## CuScSe2 (P-421m, tetragonal)
optB88-vdW results
hole effective mass (harmonic mean over directions): 0.430 m_0

## Mg3Cd4Se2Te5 (R3m, rhombohedral)
PBEsol results
hole effective mass (harmonic mean over directions): 0.287 m_0
Hill shear modulus: 13.48 GPa
E_VRH: 36.46 GPa
elastic stiffness c11: 63.33 GPa
elastic stiffness c12: 32.11 GPa

## YLa3Se8 (Cm, monoclinic)
WC results
hole effective mass (harmonic mean over directions): 0.450 m_0

## CaCuN (P42/mmc)
HLE17 results
remark: doubtful
hole effective mass (harmonic mean over directions): 1.663 m_0

## RbClF2 (R-3m, rhombohedral)
TASK results
remark: doubtful
hole effective mass (harmonic mean over directions): 4.431 m_0

## Mg3HgO4 (Cmmm)
PBEsol+D3 results
remark: doubtful
hole effective mass (harmonic mean over directions): 0.899 m_0

## BaSiN2 (I-42d, tetragonal)
r2SCAN+rVV10 results
hole effective mass (harmonic mean over directions): 0.741 m_0

## Na3KC4N4 (Fmm2, orthorhombic)
PBEsol results
hole effective mass (harmonic mean over directions): 3.925 m_0
largest normal-mode wavenumber at the simulation cell's Brillouin-zone center: 2103 1/cm

## HgMg4SeTe4 (Imm2, orthorhombic)
r2SCAN results
hole effective mass (harmonic mean over directions): 0.427 m_0
largest normal-mode wavenumber at the simulation cell's Brillouin-zone center: 284.4 1/cm

## PtNaPS2O2 (Ima2, orthorhombic)
WC results
hole effective mass (harmonic mean over directions): 2.268 m_0

## scandium orthoniobate (C2/m, monoclinic)
PBEsol results
remark: doubtful
hole effective mass (harmonic mean over directions): 5.761 m_0

## AlGaMgSe2Te2 (P1, triclinic)
AK13 results
hole effective mass (harmonic mean over directions): 1.275 m_0

## Ga3Cs3Sb2AsH3 (R3, rhombohedral)
optB88-vdW results
hole effective mass (harmonic mean over directions): 0.087 m_0
Hill shear modulus: 11.91 GPa
E_VRH: 31.21 GPa
largest normal-mode wavenumber at the simulation cell's Brillouin-zone center: 1630 1/cm
isotropic Poisson ratio (VRH): 0.310
longitudinal sound speed in the polycrystalline material: 3.049 km/s

## InMgCaNaBr6 (R3, rhombohedral)
PBEsol results
hole effective mass (harmonic mean over directions): 2.908 m_0
Hill shear modulus: 8.98 GPa
E_VRH: 24.05 GPa
elastic stiffness c11: 38.81 GPa
elastic stiffness c12: 22.41 GPa

## PbBa2S3 (P-3m1, trigonal)
LDA results
hole effective mass (harmonic mean over directions): 0.467 m_0

## MgRa2SeO6 (Fm-3m, cubic)
PBEsol results
remark: doubtful
hole effective mass (harmonic mean over directions): 2.283 m_0

## Cd4TaNbN6 (C2)
r2SCAN+rVV10 results
remark: doubtful
hole effective mass (harmonic mean over directions): 0.739 m_0

## Li2SnMg2Te4 (C2/m)
PBEsol results
hole effective mass (harmonic mean over directions): 0.447 m_0

## Mg6TeS4Se (Cm, monoclinic)
PBEsol results
hole effective mass (harmonic mean over directions): 0.751 m_0
Hill shear modulus: 15.72 GPa
E_VRH: 42.79 GPa
isotropic Poisson ratio (VRH): 0.361
longitudinal sound speed in the polycrystalline material: 5.178 km/s

## GaSr2O3H (I4mm, tetragonal)
TASK results
hole effective mass (harmonic mean over directions): 1.313 m_0

## Be4Li2NaKP4 (C2/m, monoclinic)
PBEsol results
remark: doubtful
hole effective mass (harmonic mean over directions): 0.439 m_0

## Al2CaSe3S (Ccc2, orthorhombic)
PBEsol results
hole effective mass (harmonic mean over directions): 0.621 m_0
Hill shear modulus: 20.11 GPa
E_VRH: 51.42 GPa
largest normal-mode wavenumber at the simulation cell's Brillouin-zone center: 471.1 1/cm
energy of mixing ΔE_mix (reference states: CaAl2Se4 and CaAl2S4, both in space group Cccm): 7.878 meV atom⁻¹
isotropic Poisson ratio (VRH): 0.278

## SnPb3MgTe5 (R3m, rhombohedral)
mBEEF results
hole effective mass (harmonic mean over directions): 0.106 m_0

## PtNaRbC2 (P3m1, trigonal)
PBEsol results
remark: doubtful
hole effective mass (harmonic mean over directions): 0.467 m_0